Computed values

Compound; Symmetry; Case; Functional; Remark; Result
Fe2Mn3Ge3; No. 69; -; rVV10; -; "electronic DOS in a window of about ±0.4 eV centered on the Fermi energy 0.839 states/eV per atom; spin polarisation in the vicinity of the Fermi level -9.39 %; Voigt–Reuss–Hill shear modulus 96.97 GPa; modulus of elasticity (Hill average) 248.6 GPa; highest Γ-point phonon frequency of the simulation cell 306.7 cm-1; maximum local spin moment 2.266 μ_B"
CoTlF6; No. 148; Ge dopant on a Tl site (Ge_Tl), 1/4 substitution; WC; -; "electronic DOS in a window of about ±0.4 eV centered on the Fermi energy 0.453 states/eV per atom; spin polarisation in the vicinity of the Fermi level -85.24 %; total spin moment ms of the cell 14.98 μ_B; maximum local spin moment 2.980 μ_B"
NbTa2V3C6; No. 99; -; r2SCAN+D3(BJ); -; electronic DOS in a window of about ±0.4 eV centered on the Fermi energy 0.449 states/eV per atom
Ti3NbN4; Pm-3m; -; DFT (PBEsol); -; electronic DOS in a window of about ±0.4 eV centered on the Fermi energy 0.433 states/eV per atom
CuScCaSrO6; No. 216; -; WC; -; electronic DOS in a window of about ±0.4 eV centered on the Fermi energy 0.477 states/eV per atom
InCu3O6; No. 12; Au dopant on a Cu site (Au_Cu) (4-fold site), 1/9 substitution; r2SCAN meta-GGA; -; "electronic DOS in a window of about ±0.4 eV centered on the Fermi energy 0.188 states/eV per atom; spin polarisation in the vicinity of the Fermi level -18.90 %; maximum local spin moment 0.971 μ_B"
Ga2Au2Sb; No. 194; neutral antisite Au on the Sb sublattice (Au_Sb), 30-site supercell; HISS; -; electronic DOS in a window of about ±0.4 eV centered on the Fermi energy 0.291 states/eV per atom
Mo3TaS4Te4; No. 6; -; HSE06 hybrid DFT; -; electronic DOS in a window of about ±0.4 eV centered on the Fermi energy 0.231 states/eV per atom
FeNbY2Si2; No. 115; -; DFT-LDA; -; "electronic DOS in a window of about ±0.4 eV centered on the Fermi energy 0.974 states/eV per atom; spin polarisation in the vicinity of the Fermi level -5.29 %; maximum local spin moment 1.922 μ_B"
Ca2MgPt4Al3; P-4m2; Ag substituting for Mg, 1 in 4; DFT (PBEsol); -; electronic DOS in a window of about ±0.4 eV centered on the Fermi energy 0.398 states/eV per atom
Zn5Cu4Ba2; No. 12; Pt dopant on a Cu site (Pt_Cu) (next to 2 Cu and 4 Zn), 12.5% Pt-doped; HSE06 hybrid DFT; -; electronic DOS in a window of about ±0.4 eV centered on the Fermi energy 0.393 states/eV per atom
Mn2FeAl; P4mm; Cr substituting for Mn (next to 4 Al and 8 Mn), 1 in 16; r2SCAN meta-GGA; doubtful; "electronic DOS in a window of about ±0.4 eV centered on the Fermi energy 0.721 states/eV per atom; spin polarisation in the vicinity of the Fermi level -38.10 %; total spin moment ms of the cell 8.275 μ_B; maximum local spin moment 3.795 μ_B"